{"compound": "BCl3 on Co(0001) with every fcc hollow filled by H", "system": "non-dissociative adsorption, θ = 1.19 nm⁻²", "method": "r2SCAN+rVV10", "d_min(Cl_ads···Co_surf), nonbonded [Å]": 3.88, "largest change in boron-chlorine bond length on adsorption [Å]": 0.001}